Calculated properties

WPt2Ni, (100) film, about 10 Å thick ({110} on the underlying tetragonal axes), with Pd for the outermost Ni / hybrid DFT (HSE06) / workfunction 5.37 eV
Ti2Mo2Rh (space group I4/mmm), (110) surface, 6.6 Å film / DFT (r2SCAN) / workfunction 4.46 eV
Zr<sub>2</sub>S (space group P-3m1), (11-20)-oriented surface, slab thickness = 3.5 Å / hybrid DFT (HSE06) / workfunction 3.65 eV
BaPdGe<sub>3</sub>, (100)-oriented film, ca. 9 Å thick, outermost palladium exchanged for platinum / BLYP / workfunction 3.46 eV